InGaZnO4 in the amorphous phase, In atom (bonded to 6 O; 3.17 Å from the defect) at interstitial H (charge -1; as H on metal; nearest metals Zn at 1.8 Å, In at 1.8 Å, In at 2.6 Å, In at 3.2 Å and Ga at 3.3 Å)
functional: r²SCAN
remark: such values missed their lab check, which had only other elements; a learned potential made the glass; usually not the lowest form at this charge; includes a lasting rearrangement of the glass
quadrupole coupling C_Q of ¹¹⁵In: 152 MHz
field-gradient asymmetry η: 0.62